Calculated properties

silicon (Si), N–Sb complex (N_i–Sb_Si), charge +1, spin 1/2, about Cs symmetry, nucleus: Si with 3 Si at 2.34 to 2.36 Å and 1 Sb at 2.66 Å, 5.89 Å from the atom with the most spin / HSE06 (remark: sensitive to the k-mesh; the isotropic part lacks core polarization) / ²⁹Si a_iso -77.1 MHz / b(²⁹Si) (A∥ = a + 2b) -12.8 MHz
amorphous form of InGaZnO4, O atom (bonded to 2 In, 1 Ga and 1 Zn; 3.33 Å from the defect) at interstitial H (charge -1; as H on metal; nearest metals Zn at 1.6 Å, Zn at 1.8 Å, In at 2.7 Å, In at 2.7 Å and Zn at 3.2 Å) / r2SCAN (remark: such values missed their lab check; a learned potential made the glass; usually not the lowest form at this charge; includes a lasting rearrangement of the glass) / nuclear quadrupole coupling constant C_Q of ¹⁷O 1.97 MHz / electric field gradient asymmetry parameter 0.45
MoOCl2 adsorbed on the Mo/N-terminated (001) surface of β-Mo2N / optB88-vdW//rev-vdW-DF2 (remark: the same calculation in rev-vdW-DF2 missed its lab check on binding energies; some starts fell apart, so it may be short-lived) / ΔG_ads (harmonic approximation, 200 °C, 10 Pa) -3.48 eV / ΔG_ads (harmonic approximation, 300 °C, 10 Pa) -3.17 eV / ΔG_ads (harmonic approximation, 400 °C, 10 Pa) -2.87 eV
single Fe atom on suspended single-layer 1T-TiS2 with one V_S in the top face / rev-vdW-DF2 on r2SCAN+rVV10 geometries (remark: the same calculation in r2SCAN+rVV10 missed its lab check) / adsorption energy at the most stable site, relative to the isolated atom (positive = bound) 4.36 eV / E_TS (through-sheet penetration, free atom = 0) -2.57 eV / energy of the lowest-energy site referenced to the adatom on the pristine sheet 0.09 eV / energy relative to an adatom on the pristine sheet at the transition state for passing through 1.88 eV
gas-phase reaction MoOCl4 + Si(NH2)(OSiH3)3 → Mo(NHSi(OSiH3)3)(OH)Cl4, second reactant: a molecular model of an amino group on oxide; surface modeled: silicon oxynitride / ωB97X-D3(BJ) / ΔS_rxn at 298 K and 1 bar -208.3 J/(mol K) / ZPE contribution to the enthalpy of reaction 5.7 kJ/mol
second transition state in the aqueous cleavage of the In-O bond of In(OH)2(H2O)-OSn(OH)3 (a cluster model of an oxide of In, Ga, Zn or Sn, such as IGZO or ITO) by HF, 3 further explicit waters, etchant at 1 mol/L, a path on which the metal first binds the new group; at this point: In-O breaks / ωB97M-V/SMD//B3LYP-D4 / bond order (Wiberg) of the In–O linkage to the departing fragment 0.08 / intrinsic atomic orbital (IAO) charge on the In center 1.64 e / IAO-derived partial atomic charge on the O being displaced -0.89 e
bare, unpassivated (110) RuAl, surface Al atom (bonded to 6 Ru and 3 Al, and to 2 C and W of the adsorbate; 0.1 Å below the adsorbate-free surface's top heavy atom) beside intact adsorbed W(CO)6, surface coverage 1.00 nm⁻² / r2SCAN on r2SCAN+rVV10 geometries (remark: at best metastable, as a reacted form is lower) / ground-state Bader charge of Al 2.05 e / Bader atomic charge q(Al) in the core-hole final state, hole charge counted 0.73 e
amorphous In-Ga-Zn oxide (In:Ga:Zn = 2:1:3), O atom (bonded to 2 In and 1 Ga; 3.75 Å from the defect) at interstitial H (charge -1; as H on metal; nearest metals In at 1.7 Å, Ga at 2.6 Å, Zn at 2.7 Å, Ga at 2.8 Å and Zn at 3.1 Å) / r2SCAN (remark: such values missed their lab check; a learned potential made the glass; usually not the lowest form at this charge; includes a lasting rearrangement of the glass) / nuclear quadrupole coupling constant C_Q of ¹⁷O -5.03 MHz / electric field gradient asymmetry parameter 0.68